Calculated properties

- hexagonal SrZn5 in P6/mmm, no. 191, cell parameters taken from SrPt5: DFT-r2SCAN mean nearest-neighbour distance 2.764 Å, Zn-site bond distance averaged over the first neighbor shell 2.700 Å
- tetragonal VPd2Ag in I4/mmm, no. 139, cell parameters taken from VPd2Cu: DFT-PBEsol mean nearest-neighbour distance 2.650 Å, mean distance d_avg of the 12 nearest atoms from the Ag site 2.662 Å
- orthorhombic GaAl2N3 in Immm, no. 71, +1.5% equibiaxial strain in (010), other strain components zero: DFT-r2SCAN mean nearest-neighbour distance 2.044 Å, shortest bond length from Ga to its first coordination sphere 2.051 Å, longest Ga bond length in the first coordination shell 2.120 Å
- α-PbO in P4/nmm, +1.6% uniaxial strain along [100], other dimensions held: r2SCAN+rVV10 mean nearest-neighbour distance 2.318 Å, shortest bond length from O to its first coordination sphere 2.318 Å, longest O bond length in the first coordination shell 2.329 Å
- wurtzite indium monoarsenide, uniaxial ε_[0001] = +1.6%, ε⊥ = 0: DFT-r2SCAN mean nearest-neighbour distance 2.653 Å, shortest bond length from As to its first coordination sphere 2.653 Å, longest As bond length in the first coordination shell 2.677 Å
- ZrMo2O8 in Pmn21, +2% uniaxial strain along [010], other dimensions held: DFT-r2SCAN mean nearest-neighbour distance 1.783 Å, shortest bond length from Zr to its first coordination sphere 2.056 Å, longest Zr bond length in the first coordination shell 2.115 Å
- tetragonal CsRbLi2Te2 in P4mm, no. 99, cell parameters taken from CsRbLi2Se2: DFT-r2SCAN mean nearest-neighbour distance 2.997 Å, mean distance d_avg of the 4 nearest atoms from the Te site 2.724 Å
- monoclinic K3RbGe2As4 in Cm, no. 8, uniaxial ε_[100] = +2%, ε⊥ = 0: DFT-r2SCAN mean nearest-neighbour distance 2.872 Å, shortest bond length from Rb to its first coordination sphere 3.530 Å, longest Rb bond length in the first coordination shell 3.649 Å
- InTaO4 in C2/m, on the lattice of InVO4: DFT-r2SCAN mean nearest-neighbour distance 1.862 Å, mean distance d_avg of the 4 nearest atoms from the Ta site 1.833 Å
- NbSiP in P4/nmm, +3% shear strain between [001] and [110]: DFT-r2SCAN mean nearest-neighbour distance 2.551 Å, shortest bond length from P to its first coordination sphere 2.617 Å, longest P bond length in the first coordination shell 3.109 Å
- orthorhombic RuSbAs in Pmn2_1, no. 31, cell parameters taken from NiSbAs: DFT-r2SCAN mean nearest-neighbour distance 2.403 Å, mean distance d_avg of the 6 nearest atoms from the Ru site 2.484 Å
- wurtzite beryllium monosulfide, +2% equibiaxial strain in (0001), other strain components zero: DFT-r2SCAN mean nearest-neighbour distance 2.129 Å, shortest bond length from Be to its first coordination sphere 2.129 Å, longest Be bond length in the first coordination shell 2.143 Å
- orthorhombic HfCoZn in Cmcm, no. 63, uniaxial ε_[100] = +1.5%, ε⊥ = 0: DFT-r2SCAN mean nearest-neighbour distance 2.568 Å, shortest bond length from Zn to its first coordination sphere 2.514 Å, longest Zn bond length in the first coordination shell 2.530 Å
- MgSiO3 in Ibam, +2.25% shear strain between [001] and [010]: DFT-r2SCAN mean nearest-neighbour distance 1.681 Å, shortest bond length from Si to its first coordination sphere 1.614 Å, longest Si bond length in the first coordination shell 1.635 Å
- trigonal Ga2AlBAs4 in P3m1, no. 156, cell parameters taken from Ga2AlBP4: DFT-r2SCAN mean nearest-neighbour distance 2.230 Å, As-site bond distance averaged over the first neighbor shell 2.273 Å
- α-lithium iodate, +1.6% equibiaxial strain in (0001), other strain components zero: DFT-r2SCAN mean nearest-neighbour distance 1.866 Å, shortest bond length from I to its first coordination sphere 1.813 Å, longest I bond length in the first coordination shell 1.813 Å